Computed values

r2SCAN on HSE06 geometries run on wurtzite aluminium nitride, Zr–B defect pair (Zr_Al–B_Al), charge 0, spin 1/2, about C1 symmetry, nucleus: N with 3 Al at 1.86 to 1.87 Å and 1 Zr at 2.11 Å, 2.11 Å from the atom with the most spin finished: ¹⁴N quadrupole coupling constant e²qQ/h = -0.64 MHz, ∫(ρ↑ − ρ↓) dV over the atom's Voronoi cell = 0.041 electrons
r2SCAN on HSE06 geometries run on hexagonal boron nitride, Si–C defect pair (Si_B–C_B), at the measured lattice, charge +1, spin 1/2, about C1 symmetry, nucleus: N with 1 C at 1.34 Å, 1 B at 1.48 Å and 1 Si at 1.74 Å, 1.74 Å from the atom with the most spin finished: ¹⁴N quadrupole coupling constant e²qQ/h = 2.32 MHz, ∫(ρ↑ − ρ↓) dV over the atom's Voronoi cell = 0.042 electrons
r2SCAN on HSE06 geometries run on wurtzite gallium mononitride [P63mc], N–Fe defect pair (N_i–Fe_Ga), charge +1, spin 5/2, about C1 symmetry, nucleus: N with 1 N at 1.25 Å, 1 Fe at 1.90 Å and 1 Ga at 1.91 Å, part of the defect, 1.9 Å from the atom with the most spin (remark: a state with opposed spins is lower; not HSE06's ground state; the sign means little, as η is near 1) finished: ¹⁴N quadrupole coupling constant e²qQ/h = 1.03 MHz
r2SCAN on HSE06 geometries run on alpha-aluminum(III) oxide [R-3c], N–Mg defect pair (N_O–Mg_Al), charge +1, spin 1/2, about C1 symmetry, nucleus: N with 1 O at 1.42 Å, 2 Al at 1.93 to 2.06 Å and 1 Mg at 2.15 Å, part of the defect and with the most spin finished: ¹⁴N quadrupole coupling constant e²qQ/h = -7.55 MHz, ∫(ρ↑ − ρ↓) dV over the atom's Voronoi cell = 0.718 electrons
r2SCAN on HSE06 geometries run on β-Si3N4 [P63/m], Ir on Si's site, charge -1, spin 1, about Cs symmetry, nucleus: N with 2 Si at 1.66 Å and 1 Ir at 2.03 Å, 2.03 Å from the atom with the most spin, mean of 2 alike (remark: the ground state is unsure) finished: ¹⁴N quadrupole coupling constant e²qQ/h = -1.81 MHz, ∫(ρ↑ − ρ↓) dV over the atom's Voronoi cell = 0.155 electrons
r2SCAN on HSE06 geometries run on Si2N2O [Cmc21], B on Si's site next to N on O's site, charge +1, spin 1/2, about C1 symmetry, nucleus: N with 3 Si at 1.66 to 1.75 Å, 2.99 Å from the atom with the most spin finished: ¹⁴N quadrupole coupling constant e²qQ/h = -2.02 MHz, ∫(ρ↑ − ρ↓) dV over the atom's Voronoi cell = 0.017 electrons